{"formula": "As1 Ba2 F2 Hg2 Sb1", "sg": "P4mm", "xc": "PBEsol", "E_f [eV/atom]": -1.75}